- gas-phase dissociative ionization e⁻ + AlMe2(NSi2H6) → AlMe2 + NSi2H6⁺ (rearranged) + 2 e⁻: CCSD(T)//ωB97X-D3(BJ) (remark: not checked against measurements) thermochemical threshold energy at 0 K 10.81 eV
- gas-phase dissociative electron attachment e⁻ + iPr → CMe2 + H⁻, parent molecule: isopropyl radical: PBE0-D3(BJ)//ωB97X-D3(BJ) (remark: not checked against measurements; a ground state's spin is unsure) thermochemical threshold energy at 0 K 3.94 eV
- gas-phase ion-pair formation e⁻ + SiMeBr2 → SiMeBr⁺ + Br⁻ + e⁻: B2GP-PLYP-D3(BJ)//ωB97X-D3(BJ) (remark: not checked against measurements) thermochemical threshold energy at 0 K 7.82 eV
- the gas-phase dissociative ionization e⁻ + ZnMe(SH) → Zn(SH)⁺ + CH3 + 2 e⁻: r2SCAN-D4//ωB97X-D3(BJ) (remark: not checked against measurements) thermochemical threshold energy at 0 K 11.27 eV
- gas-phase dissociative ionization e⁻ + Sb(vinyl)Cl2 → SbCl2⁺ + C2H3 + 2 e⁻: ωB97M-V//ωB97X-D3(BJ) (remark: not checked against measurements) thermochemical threshold energy at 0 K 11.14 eV
- I atom elimination from RuO$_2$I$_2$ upon gas-phase electron capture to leave the RuO$_2$I⁻ anion: r2SCAN-D4//ωB97X-D3(BJ) (remark: not checked against measurements) thermochemical threshold energy at 0 K -1.37 eV
- gas-phase ion-pair formation e⁻ + GeCl3(NHtBu) → GeCl2(NHtBu)⁺ + Cl⁻ + e⁻: ωB97M-V//ωB97X-D3(BJ) (remark: not checked against measurements) thermochemical threshold energy at 0 K 7.57 eV
- the gas-phase dissociative ionization e⁻ + AlH2(NH3) → AlH(NH3) + H⁺ + 2 e⁻: B2GP-PLYP-D3(BJ)//ωB97X-D3(BJ) (remark: not checked against measurements) thermochemical threshold energy at 0 K 16.07 eV